Simulation summary

| Formula | Space group | lab value | Functional | Remark | Formation energy [eV per atom] |
|---|---|---|---|---|---|
| Mg3CdN2O | P4/mmm | - | DFT (PBEsol) | - | -1.01 |
| MgIr2O6 | Cmmm | - | DFT (PBEsol) | - | -1.25 |
| SrPt2P2 | I4/mmm | - | r2SCAN meta-GGA | - | -0.80 |
| Pd3In4 | R-3m | - | optB88-vdW | doubtful: it includes the strain energy of another functional's geometry | -0.31 |
| PbNbNO2 | P4/mmm | - | r2SCAN meta-GGA | - | -1.65 |
| TaMoCo | P3m1 | - | DFT (PBEsol) | - | 0.27 |
| BaTi2GaO6 | Cm | - | MS-PBEl | doubtful: it includes the strain energy of another functional's geometry | -2.51 |
| As4Te3 | R-3m | - | r2SCAN meta-GGA | - | 0.06 |
| HfZrSe2Te2 | Cm | - | HSE06+D3(BJ) | doubtful: it includes the strain energy of another functional's geometry | -1.26 |
| TiScBr6 | R-3 | - | SevenNet-l3i5 (machine-learned potential) | - | -1.50 |
| Pb4SrTe5 | R-3m | - | PET-MAD-S 1.6 (machine-learned potential) | - | -0.82 |
| Li2CsICl2 | I-42m | - | AM05 | doubtful: it includes the strain energy of another functional's geometry | -1.64 |
| C12H14N2O2Te4 | P21/c | - | SCAN | doubtful: it includes the strain energy of another functional's geometry | -0.08 |
| ZnAl2C | R-3m | - | MACE-MPA-0 (machine-learned potential) | - | 0.05 |
| MgAu4As2 | P42/mnm | - | DFT (PBEsol) | - | 0.01 |
| OF2 | Pnma | - | RPA@r2SCAN | - | 0.06 |
| CH2P4 | P1 | - | SevenNet-0 (machine-learned potential) | doubtful: it includes the strain energy of another functional's geometry | 0.25 |
| LiBrF6 | R-3m | - | r2SCAN meta-GGA | - | -1.35 |
| CdZrSi2O7 | C2 | - | HSE06 hybrid DFT | doubtful: it includes the strain energy of another functional's geometry | -2.84 |
| Cd4Zn2S3Te3 | P3m1 | - | r2SCAN meta-GGA | - | -0.68 |
| VNi6Si | P4/mmm | - | DFT (PBEsol) | - | -0.37 |
| LiHF2 | R-3m | formation enthalpy = -938.05 kJ/mol | HSE06 hybrid DFT | - | -2.42 |
| CaPdAgSn2 | I-4m2 | - | HSE06 hybrid DFT | doubtful: it includes the strain energy of another functional's geometry | -0.49 |
| ordered K0.5Na0.5NbO3 | Cm | - | DFT (PBEsol) | - | -2.62 |
| TiSi4C5 | R3m | - | DFT (PBEsol) | - | -0.19 |
| TiCo5Al4 | P4/mmm | - | DFT (PBEsol) | - | -0.58 |
| CdMnGe | P4/nmm | - | MACE-MPA-0 (machine-learned potential) | - | 0.04 |
| Ag12Zn3Sn | P4/mmm | - | PET-OMAD-S (machine-learned potential) | - | -0.04 |
| Ca2LaYMg4Si4 | C2/m | - | r2SCAN+SOC | doubtful: it includes the strain energy of another functional's geometry | -0.45 |
| MnBi2O6 | P-31m | - | r2SCAN meta-GGA | - | -1.14 |
| CdLa5S8 | I-4 | - | PET-OMat-S (machine-learned potential) | - | -1.94 |
| ordered InAs0.875Sb0.125 | P-4m2 | - | PBEsol+D3 | doubtful: it includes the strain energy of another functional's geometry | -0.17 |